Calculations on the tetragonal Zr5Ti4Ir4 (1 0 1) surface [I4/m, No. 87] (7.9 Å film) with DFT (PBEsol) yield an E_surf of 1.9 J/m².